1. pristine RuAl (110) facet, I atom (in I3Ti; bonded to Ti, and to Al and 2 Ru of the surface) of reacted TiI4 (split into I3Ti (on Al and Ru) and I (on Al and Ru)), adsorption density 1.00 nm⁻²: PBEsol ΔSCF on r²SCAN+rVV10 geometries (remark: its lab check passed, but had no case like this; other products may be lower) I 3d5/2 core-level binding energy relative to E$_F$ (calibrated against one experimental peak) 619.92 eV
2. gaseous RhFCl2⁺, cation of: dichlorofluororhodium: ωB97M-V//ωB97X-D3(BJ) (remark: a ground state's spin is unsure) spin multiplicity of the lowest electronic state 4
3. single Na atom on free-standing monolayer 1H-WSe$_2$ with a V_WSe3 vacancy complex (one W and three neighbouring Se, cut from the upper face): rev-vdW-DF2 on r²SCAN+rVV10 geometries (remark: the same calculation in r2SCAN+rVV10 missed its lab check) depth of the deepest binding site below the free-atom energy (positive if bound) 2.03 eV, penetration transition-state energy vs. free atom -0.88 eV, energy at the most stable site relative to an adatom on the pristine sheet -1.51 eV, transition-state energy for passing through the sheet, relative to an adatom on the pristine sheet -0.36 eV
4. an antiparallel bilayer of SnSe2 in AbC AcB stacking, under a vertical pressure of 1 GPa, sites lettered from the bottom, anions in capitals: r²SCAN+rVV10 (remark: not checked against measurements) theoretical energy band gap 0.96 eV
5. gas-phase dissociative electron attachment e⁻ + GeMe2F → GeMe2 + F⁻: CCSD(T)//ωB97X-D3(BJ) (remark: not checked against measurements; a structure keeps a stray imaginary mode) minimum energy thermochemically required for the reaction at 0 K 1.01 eV
6. the reaction CH3OH* → CH2OH* + H* on Ru(0001) precovered with 1.9 (EtCp) per nm², 1.59 nm² cell: r²SCAN+rVV10//rev-vdW-DF2 (remark: the same calculation in rev-vdW-DF2 missed its lab check on clean surfaces' barriers) transition-state energy relative to the adsorbed reactant 0.67 eV, reverse reaction barrier with respect to separately adsorbed products 1.16 eV
7. amorphous SiO2 with 4.1 OH per nm², reaction [C2F3O2]* + HfCl4 → Cl* + [C2F3O2]HfCl3 at a full inhibitor layer of CF3COOH (bound by CF3COOH + OH* → C2O2F3* + H2O; 3.4 per nm²), 1.45 nm² cell: ωB97M-V//r²SCAN+rVV10 (remark: not checked against measurements; one patch of a glass that a learned potential made; the slab has a lower form) reaction energy from the separated reactants to the adsorbed products -0.42 eV, reaction energy between isolated reactants and isolated products 0.29 eV
8. gas-phase dissociative ionization e⁻ + WF5(OtBu) → WF4(OtBu) + F⁺ + 2 e⁻: ωB97M-V//ωB97X-D3(BJ) (remark: not checked against measurements) minimum energy thermochemically required for the reaction at 0 K 22.36 eV
9. the reaction IrHCl2* + H* → IrCl2* + H2* on Ir(111): RPBE//rev-vdW-DF2 (remark: this method puts whole depositions too far uphill; a bond is so stretched that an adsorbate may be little more than its pieces) reaction energy at infinite separation of the adsorbed species 0.91 eV
10. clean Cu(111), tetrakis(dimethylamido)hafnium adsorbed on a full inhibitor layer of ethanethiol (bound by EtSH → C2H5S* + ½ H2; 6.1 per nm²), simulation cell cross-section 1.48 nm²: r²SCAN+rVV10 minimum H(molecule)–C(inhibitor) distance 2.76 angstrom, elevation of the precursor's Hf above the highest non-hydrogen atom of the undisturbed layer 4.2 angstrom, net molecular charge in the adsorbed state (Bader partitioning) 0.01 e
11. non-crystalline In–Ga–Zn oxide with [In]:[Ga]:[Zn] = 4:2:3, Zn atom (bonded to 4 O at 1.94 to 2.12 Å), sample 2, generated by quenching, no defect introduced: r²SCAN with semicore states (remark: such values missed their lab check; a learned potential made the glass) electric quadrupole interaction constant C_Q(⁶⁷Zn) 31.9 MHz
12. monoclinic HfO$_2$ (space group P2$_1$/c, #14), Hf-site La, N↑ − N↓ equivalent to 1 μB at q = 0 and 0 μB at q = -1: HSE (remark: such values missed their lab check) effective mode energy in charge state 0, one-dimensional 0/-1 configuration coordinate 26 meV, ΔE$_{rel}$ at q = -1, initial geometry q = 0 1.55 eV, Huang-Rhys parameter for charge state -1, from the relaxed geometry of charge state 0 48, effective mode energy in charge state -1, one-dimensional 0/-1 configuration coordinate 28 meV, 0 K emission peak width (FWHM) for capture of a CBM electron by the 0 charge state 0.61 eV